When claudetite (As2O3) [P21/c] is calculated with r2SCAN+rVV10 shifted to the HSE06 gap, the principal refractive index at 589 nm (axis inclined 38° to c) is 1.98, the n (E ∥ b, λ = 589 nm) is 2.06 and the n (λ = 589 nm, E at 12° to a) is 2.08. In experiments on it, the refractive index is 1.92 (claudetite).